Computed values

r2SCAN gives chalcopyrite ZnSnP2 (space group I-42d) a density of 4.52 g/cm³, an energy above competing phases of -26 meV/atom and a cohesive energy of 3.14 eV/atom. In the lab, it shows a density of 4.52 g/cm³ (chalcopyrite, 298 K, X-ray).

r2SCAN+D4 predicts that HgAs₂ (space group P3̄m1) has a shear modulus of 11 GPa and a Young's modulus of 29 GPa.

r2SCAN+U predicts that Fe₁₀O₁₁ (space group P1̄) has a shear modulus of 65 GPa and a Young's modulus of 172 GPa.

r2SCAN+rVV10 predicts that BiCdS₂Cl (space group Pnma) has a calculated band gap of 2.3 eV.

Boltzmann equation in PET-MAD, on a structure that the potential relaxed and DFT didn't, with Mg's mass set to 50.9 gives MgSc₂O₄ (space group Fdd2) (temperature: 300, mass of: Mg, mass: 50.9) a mean lattice thermal conductivity at 300 K by the Boltzmann equation in a learned potential, with one element's mass changed of 6.56 W/(m K), a lattice thermal conductivity in its best direction at 300 K by the Boltzmann equation in a learned potential, with one element's mass changed of 8.83 W/(m K), a lattice thermal conductivity in its worst direction at 300 K by the Boltzmann equation in a learned potential, with one element's mass changed of 4.54 W/(m K), a ratio of the best direction's lattice thermal conductivity to the worst's at 300 K by the Boltzmann equation in a learned potential, with one element's mass changed of 1.95, a mean lattice thermal conductivity with one isotope of each element at 300 K by the Boltzmann equation in a learned potential, with one element's mass changed of 6.61 W/(m K) and a mean width of the phonons, as a share of their frequency, at 300 K by the Boltzmann equation in a learned potential, with one element's mass changed of 1.95 %.

r2SCAN predicts that Tb₄PtGa₁₂ (space group Im3̄m) (remark: 4f moments left out) has a net moment of 0.0 μB/atom.

r2SCAN predicts that the Sr₃Ga₂O₆ (0001) surface (space group R3̄) has a surface energy of 0.9 J/m2.

r2SCAN gives Ga₂Sb₂Te₅ (space group P3̄m1) a ratio of the second-greatest to the greatest of the three principal plasma energies of 1, a share of sunlight that a flat surface absorbs of 35 %, a transmittance of daylight through a film 10 nm thick of 13 %, a plasmonic quality −ε1/ε2 at 633 nm of 0.19, a reflectance at 633 nm of 64 % and a contrast of the reflectance between polarisations at 633 nm of 7 points.